Simulation summary

At the rVV10 level, the (110) surface of niobium rhodium indium antimonide Nb2Rh2InSb [#122] (slab thickness = 8.7 Å) shows a work function of 4.43 eV.
According to HSE06, the (100) surface of uranium nickel phosphide UNi2P2 [#139] (slab thickness = 7.4 Å) has a work function of 3.75 eV.
At the r2SCAN+SOC level, Ti3AsSe3 (0001) [#176] (slab thickness = 8.8 Å) shows a work function of 4.53 eV.
At the r2SCAN level, the (10-11) surface of hafnium nickel germanide HfNi6Ge6 [#191] (slab thickness = 7.6 Å) shows a work function of 4.72 eV.
According to rSCAN, the (001) surface of OsAl2 [I4/mmm] (16.6 Å film) has a work function of 3.27 eV.
At the r2SCAN level, the (100) surface of Ta-V-Ga compound TaV4Ga3 [#71] (slab thickness = 8.5 Å) shows a work function of 4.02 eV.
At the r2SCAN level, a (110) surface slab of Au-Al compound Au2Al (approx. thickness 10 Å, Ag instead of the outermost Au) shows a work function of 4.39 eV.
According to MS1, the (110) surface of Ti-Ni-Al compound TiNiAl2 [#123] (slab thickness = 6.0 Å) has a work function of 4.35 eV.
At the TM level, a (10-11) film of Co2PtNi2 (about 9 Å thick (on the ordered crystal's own axes)) shows a work function of 4.84 eV.
According to HSE06, the (001) surface of Ta-Nb compound TaNb4 [#87] (slab thickness = 4.9 Å) has a work function of 3.67 eV.
According to HSE06, a (10-11) surface slab of iron monostannide (approx. thickness 8 Å, Ge instead of the outermost Sn) (remark: doubtful) has a work function of 4.50 eV.
According to r2SCAN, the (101) surface of SrSc4Zn5 [P4/mmm] (10.0 Å film) has a work function of 3.39 eV.
According to PBEsol, the (111) surface of calcium tin oxide Ca6Sn2O [#225] (slab thickness = 11.2 Å) has a work function of 3.37 eV.
According to HSE06, the (100) surface of Ti2Ni2CuAl5 [P4/mbm] (8.7 Å film) has a work function of 4.45 eV.
According to mBEEF, the (11-20) surface of Ba-Mg-Au-Zn compound BaMgAuZn [#160] (slab thickness = 4.7 Å) has a work function of 2.69 eV.
According to MS0, the (11-20) surface of Ba-Ca-Pt-Ga compound BaCaPt2Ga2 [#164] (slab thickness = 8.8 Å) has a work function of 3.00 eV.
At the HSE12s level, the (001) surface of La-Ni-Cu compound LaNiCu2 [#2] (slab thickness = 6.0 Å) shows a work function of 3.92 eV.
At the PBEsol level, the (110) surface of Mg2La3In [P4/mmm] (11.0 Å film) shows a work function of 3.24 eV.
According to HSEsol, the (110) surface of lanthanum silver tin germanide La3Ag4Sn2Ge2 [#12] (slab thickness = 6.5 Å) has a work function of 3.41 eV.
According to HISS, the (010) surface of Ag-Cu-Al compound Ag2Cu7Al3 [#44] (slab thickness = 11.1 Å) has a work function of 4.39 eV.
According to HSE06, the (110) surface of FePdNi4 [C2/m] (6.4 Å film) (remark: doubtful: the cells may be in different spin or electronic states, so their differences needn't come from the stated change) has a work function of 4.33 eV.
At the v2-sregTM level, the (110) surface of MgSc2Ir [Fm-3m] (11.7 Å film) shows a work function of 4.08 eV.
According to HSE06, a (10-10) surface slab of Ba-La-Ag compound Ba2LaAg6 (~7 Å slab cut parallel to {11-20} of the hexagonal parent structure, with Hg occupying the outermost Ag sites) has a work function of 3.10 eV.
According to mBEEF, the (010) surface of MnB4 [Pnnm] (10.7 Å film) (remark: doubtful) has a work function of 5.94 eV.